| compound | symmetry | case | theory | chemical isomer shift of neptunium with respect to NpAl2 [mm/s] |
|---|---|---|---|---|
| Np(IO3)4 | P42/n | 237Np Mössbauer spectrum | r2SCAN+rVV10 | -6 |